Simulation summary

SevenNet-0 (machine-learned potential) predicts that Sr2SnO4 (P21/c) (+1.6% uniaxial strain along [010], other dimensions held) has an energy relative to the unstrained cell of 1.833 meV/atom and a uniaxial stress, positive in tension of 2.089 GPa.